According to r2SCAN+rVV10, a surface Co atom (bonded to 7 Si, and to In of the adsorbate; 0.6 Å below the adsorbate-free surface's top heavy atom; one of 3 alike) beside reacted InMe3 (split into CH3In (on Co and Si), CH3 (on Co and Si) and CH3 (on Si)) on Si-terminated bare CoSi2(111) surface (outermost trilayer Si-Co-Si) (areal coverage of 0.91 per square nanometer) (remark: other products may be lower) has a smallest bonded Co–Si distance of 2.21 angstrom, a longest Co-Si bond distance of 2.35 angstrom and a substrate–adsorbate bond distance d(Co–In) of 3.04 angstrom.